Calculated properties

Within PBE0-D3(BJ)//ωB97X-D3(BJ), dissociative electron attachment to gas-phase CF₂CFCF₂ forming CF₂⁻ and C₂F₃ (parent molecule: pentafluoroallyl radical) (remark: not checked against measurements) is found to have a thermochemical threshold energy at 0 K of 3.25 eV.
A Ga atom (bonded to 4 O; 2.88 Å from the defect) at interstitial H (charge -1; as H on metal; nearest metals Ga at 1.6 Å, Zn at 1.8 Å, Zn at 2.8 Å, Ga at 2.9 Å and Ga at 2.9 Å) in amorphous Ga-Zn oxide (Ga:Zn = 1:2) was studied in HSE06 on r²SCAN geometries (remark: such values missed their lab check; a learned potential made the glass; usually not the lowest form at this charge; the sign means little, as η is near 1), where its quadrupole coupling C_Q of ⁷¹Ga equals 11.3 MHz.
the formation of Ta(N(CH₃)₂)I4 and SiH₃I from TaI₅ and SiH₃N(CH₃)₂ by gas-phase ligand exchange was studied in ωB97M-V//ωB97X-D3(BJ), where its Eckart tunneling factor at the highest transition state (100 °C) equals 1, its Eckart tunneling factor at the highest transition state (200 °C) equals 1, its Eckart tunneling factor at the highest transition state (300 °C) equals 1 and its Eckart tunneling factor at the highest transition state (400 °C) equals 1.
The reaction N-H* + RuO4 → N-RuO3(OH)* on (0001) surface of β-Si₃N₄ with 6.0 OH and 6.0 NH groups per square nanometre (simulation cell cross-section 1.50 nm²) was studied in HSE06-D3(BJ)//r²SCAN+rVV10 (remark: not checked against measurements; its electronic state is in doubt; the slab has a lower form), where its reaction energy (from the separated reactants to the adsorbed products) equals 1.54 eV.
Within HSE06, interstitial F adjacent to substitutional As on the Si site in quartz (SiO₂) [P3₂21] (charge +1, spin 1/2, about C1 symmetry, nucleus: Si with 4 O at 1.60 to 1.65 Å, 2.57 Å from the atom with the most spin) (remark: the isotropic part lacks core polarization) is found to have an isotropic ²⁹Si hyperfine coupling a of 13.8 MHz and an axial ²⁹Si hyperfine coupling b (A∥ = a + 2b) of -0.77 MHz.
Within r²SCAN, the fcc Rh(001) / 6.9 C atoms per nm² / fcc Rh(001) junction (listed from the bottom up, close-packed rows parallel) (remark: this method missed its lab check; an idealized interface; it has moments that may be an artifact) is found to have a work of separation (at the weakest cut) of 3.75 J/m².
Gd,Ga-codoped polar orthorhombic (Pca2_1) Hf₀.₅Zr₀.₅O₂ with Gd on 3.12% and Ga on 3.12% of the cation sites and compensating vacancies on 1.56% of the O sites (at zero stress, one Hf₁₅Zr₁₅GdGaO₆₃ SQS realization, spatially uniform switching, roles of polar and spacer layers exchanged) was studied in r²SCAN+rVV10 (remark: this method missed its lab check; real films switch at far lower fields), where its intrinsic coercive field from the path's steepest slope (forward) equals 9.3 MV/cm and its intrinsic coercive field from the path's steepest slope (backward) equals 8.2 MV/cm.
Within r²SCAN + a Boltzmann size-effect model, ScGe2 [Cmcm] ((111) top surface, current in that plane and perpendicular to [10-1], single crystal with fully diffuse surfaces) (remark: not checked against measurements; its bulk resistivity comes from a calculation that missed its lab check) is found to have a thin-film resistivity at 295 K (5 nm thick) of 52.3 μΩ cm, a thin-film resistivity at 295 K (10 nm thick) of 41.4 μΩ cm and a thin-film resistivity at 295 K (20 nm thick) of 35.8 μΩ cm.
Within ωB97X-D3(BJ), gaseous TaOCl2⁺ (singlet, cation of: dichlorooxotantalum) is found to have a Ta-O distance of 1.672 Å, a Ta-Cl distance (center to ligand) of 2.216 Å, a Cl-Ta-Cl angle of 109 degrees and a Cl-Ta-O angle of 106 degrees.
Al on the Ru site in CsCl-type RuAl was studied in PBEsol (remark: not checked against measurements), where its relaxation volume equals 3.2 Å³, its slope of the formation energy with tensile biaxial strain in the (001) plane equals -46 meV/% and its slope of the formation energy with tensile strain under uniaxial stress along [100] equals -16 meV/%.
a single Cu adatom at a close-packed step on Cu(100) was studied in transition-state theory on RPBE with r²SCAN+rVV10's prefactor (remark: the same calculation in r2SCAN+rVV10 missed its lab check on barriers), where its rate per path of descending the step by a hop (25 °C) equals 11 s⁻¹, its rate per path of descending the step by a hop (100 °C) equals 2300 s⁻¹, its rate per path of descending the step by a hop (250 °C) equals 1e+06 s⁻¹ and its rate per path of descending the step by a hop (400 °C) equals 3e+07 s⁻¹.
the 4-layer hexagonal (4H) form of NdAlO₃ (fully relaxed) was studied in PBEsol (remark: not checked against measurements; the 4H hexagonal cell's phonons weren't tested), where its energy relative to the perovskite phase equals 475.5 meV per formula unit.
Within B2GP-PLYP-D3(BJ)//ωB97X-D3(BJ), the gas-phase EI fragmentation pathway PCl₅ + e⁻ → PCl₄ + Cl⁺ + 2e⁻ (remark: not checked against measurements) is found to have a thermochemical threshold energy at 0 K of 15.16 eV.
the polar dissociation of an isolated MoFCl₂ molecule to MoFCl⁺ and Cl⁻ by electron impact was studied in ωB97M-V//ωB97X-D3(BJ) (remark: not checked against measurements), where its thermochemical threshold energy at 0 K equals 9.21 eV.
Within LAK on r²SCAN geometries, an In atom (bonded to 6 O; 3.46 Å from the defect) at interstitial H (charge -1; as H on metal; nearest metals Zn at 1.7 Å, In at 1.9 Å, Zn at 2.7 Å, Ga at 2.9 Å and Zn at 3.4 Å) in amorphous In-Ga-Zn oxide (In:Ga:Zn = 1:1:2) (remark: such values missed their lab check, which had only other elements; a learned potential made the glass; usually not the lowest form at this charge; includes a lasting rearrangement of the glass) is found to have a quadrupole coupling C_Q of ¹¹⁵In of 240 MHz.
Within ωB97M-V/C-PCM//B3LYP-D4, the aqueous cleavage of the Si-N bond of Si(NH2)(OH)2-NH2 (a cluster model of silicon nitride) by acid hydrolysis with H3O⁺ (3 further explicit waters, etchant at 1 mol/L, associative path) (remark: this method missed its lab check) is found to have a Gibbs energy of the product complex relative to the separated reactants (25 °C) of -101.7 kJ/mol.
one Na atom on suspended single-layer 1H-MoSe₂ containing one Mo vacancy was studied in HSE06+rVV10 on r²SCAN+rVV10 geometries (remark: the same calculation in r2SCAN+rVV10 missed its lab check), where its binding energy (at its deepest site, against the free atom, positive if bound) equals 2.79 eV, its energy relative to the free atom (at the transition state for passing through) equals -1.81 eV, its energy relative to an adatom on the pristine sheet (at its deepest site) equals -1.63 eV and its energy relative to an adatom on the pristine sheet (at the transition state for passing through) equals -0.65 eV.
Within r²SCAN+rVV10, antipolar Pbca-Hf₀.₅Zr₀.₅O₂ with 12.5% of the host cations replaced by gallium and 12.5% by tantalum (fully relaxed, single Hf₁₂Zr₁₂Ga₄Ta₄O₆₄ SQS) (remark: not checked against measurements) is found to have a shortest edge of the pseudocubic cell of 4.960 Å, a middle edge of the pseudocubic cell of 5.027 Å and a longest edge of the pseudocubic cell of 5.185 Å.
the reaction Al(CH3CH(CH2)CH3)Cl* → Al(CH3CH(CH2)CH3)* + Cl* on Al/Rh-terminated RhAl(110) was studied in RPBE//rev-vdW-DF2 (remark: this method puts whole depositions too far uphill), where its reaction energy (each species adsorbed separately) equals -0.01 eV.
Ni(CO)₄ adsorbed on hydroxylated α-Al₂O₃(0001) with 15.3 × 10¹⁴ bridging OH per cm² (molecularly adsorbed at 0.73 per nm²) was studied in HSE06-D3//r²SCAN+rVV10 (remark: not checked against measurements), where its adsorption energy (negative if bound) equals -0.59 eV.
a lone Ru atom on free-standing graphene with a divacancy edge-decorated by one H per rim atom (4 rim atoms) was studied in RPBE on r²SCAN+rVV10 geometries (remark: the same calculation in r2SCAN+rVV10 missed its lab check; a lower state that displaces an atom of the sheet isn't counted), where its binding energy (at its deepest site, against the free atom, positive if bound) equals 2.76 eV and its energy relative to an adatom on the pristine sheet (at its deepest site) equals -1.84 eV.
The reaction MoO2Cl2 → MoO2Cl* + Cl* at a full inhibitor layer of aniline (bound by aniline + OH* → C6H6N* + H2O; 4.3 per nm²), less one molecule per cell, on a-InGaZnO₄ (6.9 OH/nm²) (supercell area 1.16 nm², p_gas = 10 Pa) was studied in transition-state theory on HSE06-D3(BJ)//r²SCAN+rVV10 (remark: not checked against measurements; one patch of a glass that a learned potential made; the slab has a lower form; with estimated vibrations), where its log10 of the rate constant of the reaction from the adsorbed state in s⁻¹ (400 °C) equals 4.2.
Within RPBE on r²SCAN+rVV10 geometries, a tetragonal P4mm BaTiO₃(001) ferroelectric capacitor with Cr(001) electrodes under short-circuit boundary conditions (16 cation planes thick, ending in TiO2 below and BaO above, bcc Cr strained to fit the film, single domain, polarized away from the top interface, reached by spontaneous reversal from the opposite polarity) (remark: the same calculation in HSE06 missed its lab check; carriers spilled into the film in r2SCAN+rVV10, so barriers and fields reflect a pinned band edge, not the interface) is found to have an electron barrier (interface that the polarization points away from) of -0.50 eV, an electron barrier (interface that the polarization points toward) of 0.02 eV, a hole barrier (interface that the polarization points away from) of 2.41 eV and a hole barrier (interface that the polarization points toward) of 1.90 eV.
Within ωB97M-V//r²SCAN+rVV10, the reaction MoOCl3* + H2 → MoHCl3(OH)* on NH₂/NH₃-terminated AlN(0001) (75%/25% of top-layer Al sites) after N-H* + MoOCl₄ → N-MoOCl₃* + HCl (simulation cell cross-section 1.00 nm²) (remark: not checked against measurements; the polar slab has an unscreened field; the precursor's own reaction is doubtful; the reference surface relaxed to a lower form) is found to have an activation barrier (from the adsorbed state) of 2.25 eV, a transition-state energy (relative to the separated reactants) of 2.12 eV and a reaction energy (from the separated reactants to the adsorbed products) of 0.37 eV.
Si on Ga's site in wurtzite GaN [P63mc] (charge +1) was studied in r²SCAN, where its Bader charge of N (mean over 4 atoms 1.8 Å from the defect's centre) equals -1.86 e and its Bader charge of Ga (mean over 12 atoms 3.2 Å from the defect's centre) equals 1.62 e.
gaseous IrBr2⁺ (quintet, cation of: iridium dibromide) was studied in PBE0-D3(BJ)//ωB97X-D3(BJ) (remark: a ground state's spin is unsure), where its electronic energy of the triplet relative to the quintet equals 0.20 eV.
Y- and Ta-codoped o-HfO₂ (Pca2₁), Y at 6.25% and Ta at 6.25% of the cation sublattice (fully relaxed, one Hf₂₈Y₂Ta₂O₆₄ SQS, uniform shift-across (SA) switching path through Pbcm, O passing through the cation planes) was studied in HSE06 on r²SCAN+rVV10 geometries, where its calculated band gap (at the transition state) equals 5.29 eV.
NH₃ adsorbed on the TiSi₂ (131) facet terminated by silicon and titanium (C54 structure, a axis shortest, c axis longest) was studied in rev-vdW-DF2, where its zero-point energy change on adsorption equals 0.09 eV, its net Bader charge on the adsorbate equals 0.05 e, its work function change on adsorption (one adsorbate per 1.11 nm²) equals -0.75 eV and its highest harmonic wavenumber of the adsorbate equals 3449 cm-1.
Within ωB97X-D3(BJ), gaseous PtOF2⁺ (doublet, cation of: difluorooxoplatinum) is found to have a harmonic wavenumber (mode 1 of 6 in ascending order) of 153 cm-1, a harmonic wavenumber (mode 2 of 6 in ascending order) of 196 cm-1, a harmonic wavenumber (mode 3 of 6 in ascending order) of 203 cm-1, a harmonic wavenumber (mode 4 of 6 in ascending order) of 745 cm-1, a harmonic wavenumber (mode 5 of 6 in ascending order) of 754 cm-1 and a harmonic wavenumber (mode 6 of 6 in ascending order) of 1004 cm-1.
Ti-site co-substituted SrTiO₃ perovskite (1 In + 1 Ta, 8-f.u. cell) (lowest-energy config. found, stress = 0, SG Cm, pseudocubic a ≤ b ≤ c) was studied in LDA (remark: not checked against measurements; functionals give different space groups; omits the quantum motion that keeps real SrTiO3 non-polar; includes local shifts around the defects), where its mean polar displacement of Ti along a equals 0.078 Å, its mean polar displacement of Ti along b equals 0.004 Å and its mean polar displacement of Ti along c equals 0.004 Å.
Within r²SCAN+rVV10, ZrO₂:Ga (12.5 cat%) in the monoclinic P21/c phase with compensating V_O on 3.12% of sites (fully relaxed, single Zr₂₈Ga₄O₆₂ SQS) is found to have a monoclinic angle of 98.6 degrees and a volume per cation site of 34.22 Å³.
the gas-phase reaction Zr(NiPr2)(OMe)3 → ZrH(OMe)3 + iPrN=CMe2 was studied in ωB97M(2)//PBE0-D3(BJ) (remark: not checked against measurements), where its reaction enthalpy at 298 K equals 167.5 kJ/mol.